WSi2 on diamond(001) by r2SCAN with HSE06 band edges (remark: this method failed its lab check) => electron barrier 4.41 eV, hole barrier 0.89 eV
ZrCr$_2$/ZnTe (001) interface by r2SCAN with HSE06 band edges (remark: this method failed its lab check) => electron barrier 1.01 eV, hole barrier 0.95 eV
PtBi/4H-SiC (0001) interface by r2SCAN with HSE06 band edges (remark: this method failed its lab check) => electron barrier 1.68 eV, hole barrier 1.46 eV
I4$_1$/amd YSi$_2$ (001) contact on Pm$\bar{3}$m SrZrO$_3$ (100) by r2SCAN+rVV10 with HSE06 band edges (remark: this method failed a lab check: a barrier's change between two metals on one substrate) => electron barrier 1.88 eV, hole barrier 2.97 eV
NbRh$_3$/Ge (001) interface by r2SCAN with HSE06 band edges (remark: this method failed its lab check) => electron barrier 0.54 eV, hole barrier 0.12 eV
Ag(001) on Sr-ended SrHfO3(010) (orthorhombic perovskite structure) by r2SCAN+rVV10 with HSE06 band edges => electron barrier 2.96 eV
Ga in place of Si at the interface of CoSi2(001) on Si(001), with half a plane of Co, 1.69×10¹⁴ per cm² by HSE06 hybrid DFT (remark: an idealized interface; the same calculation in r2SCAN failed its lab check) => electron barrier 0.87 eV, hole barrier 0.29 eV
Ag(001) on BaSO4(001) (baryte structure) by r2SCAN+rVV10 with HSE06 band edges => electron barrier 3.79 eV
film of Ag (001) on SiO$_2$ (001) (α-cristobalite structure) by r2SCAN+rVV10 with HSE06 band edges => electron barrier 3.53 eV [measured: Ag on SiO2 (amorphous): Schottky barrier for electrons 4.2 eV (film)]
Im$\bar{3}$m Ta (110) contact on F$\bar{4}$3m GaSb (110) by r2SCAN+rVV10 with HSE06 band edges (remark: this method failed a lab check: a barrier's change between two metals on one substrate) => electron barrier 0.29 eV, hole barrier 0.33 eV
GaP covered by Lu$_{0.9}$Al$_{0.1}$O$_{1.5}$ by r2SCAN with hybrid band edges (remark: a learned potential made the glass; this method failed its lab check) => electron barrier 1.493 eV, hole barrier 1.993 eV
YNi on GaN(10-10) by r2SCAN with HSE06 band edges (remark: this method failed its lab check) => electron barrier 1.12 eV, hole barrier 2.03 eV
LaB$_6$/diamond (110) interface by r2SCAN with HSE06 band edges (remark: this method failed its lab check) => electron barrier 4.33 eV, hole barrier 0.96 eV
I4/mmm Mn$_2$Au (001) contact on F$\bar{4}$3m SiGe (110) by r2SCAN+rVV10 with HSE06 band edges (remark: this method failed a lab check: a barrier's change between two metals on one substrate) => electron barrier 0.64 eV, hole barrier 0.37 eV
InAlAs$_2$ covered by Al$_{0.9}$Si$_{0.1}$N$_{1.03}$ by r2SCAN with hybrid band edges (remark: a learned potential made the glass; this method failed its lab check) => electron barrier 0.918 eV, hole barrier 1.457 eV
Pnma PtSi(011) on P3121 BaZnO2(10-10) by r2SCAN+rVV10 with HSE06 band edges (remark: this method failed a lab check: a barrier's change between two metals on one substrate) => electron barrier 0.62 eV, hole barrier 3.36 eV
I4$_1$/amd Sn (101) contact on F$\bar{4}$3m BAs (111)B by r2SCAN+rVV10 with HSE06 band edges (remark: this method failed a lab check: a barrier's change between two metals on one substrate) => electron barrier 1.46 eV, hole barrier 0.29 eV
amorphous Ti0.6La0.4O1.8 on 4H-SiC by r2SCAN with hybrid band edges (remark: a learned potential made the glass; this method failed a lab check: barrier for electrons) => electron barrier -0.216 eV
NbB/ZnO (000$\bar{1}$) interface by r2SCAN with HSE06 band edges (remark: this method failed its lab check) => electron barrier 0.08 eV, hole barrier 2.42 eV
Hf/H-terminated diamond (110) interface by r2SCAN with HSE06 band edges (remark: this method failed its lab check) => electron barrier 4.85 eV, hole barrier 0.45 eV
K/InAs (001) interface by r2SCAN with HSE06 band edges (remark: this method failed a lab check: a barrier's change between two contacts on one III–V crystal; this method failed a lab check: a barrier's change between two nitrides or other such compounds on Si or Ge) => electron barrier -0.65 eV, hole barrier 0.90 eV
P4/mmm NbIr (110) contact on P4$_2$/nmc HfO$_2$ (001) by r2SCAN+rVV10 with HSE06 band edges (remark: this method failed a lab check: a barrier's change between two metals on one substrate) => electron barrier 1.20 eV, hole barrier 5.10 eV
Im-3m Ta(110) on P42/mbc SeO2(100) by r2SCAN+rVV10 with HSE06 band edges (remark: this method failed a lab check: a barrier's change between two metals on one substrate) => electron barrier 1.80 eV, hole barrier 3.22 eV
amorphous Si0.9Hf0.1O2 on Ge by r2SCAN with hybrid band edges (remark: a learned potential made the glass; this method failed its lab check) => electron barrier 4.403 eV, hole barrier 4.111 eV